Calculated properties

Hf2 Nb1 O8 V1 in I-4, tetragonal was studied in rev-vdW-DF2, where its magnetic moment equals 0.17 Bohr magnetons per atom. Within RPBE, C4 Ge4 Pb1 Si6 Sn1 in Pm, monoclinic is found to have an average DOS within approximately ±0.4 eV of the Fermi level of 0.276 states/eV per atom.